## delafossite InCuO2
DFT (PBEsol) results
C44: 17.82 GPa
ω_max(Γ) of the simulation cell: 656.0 cm^-1
ν_H: 0.374
polycrystalline longitudinal elastic wave velocity v_l: 5.362 km/s
polycrystalline transverse sound velocity: 2.403 km/s
Debye temperature (elastic): 337.4 K

## cubic Li2AuGa in #216
DFT (PBEsol) results
C44: 59.69 GPa
ν_H: 0.302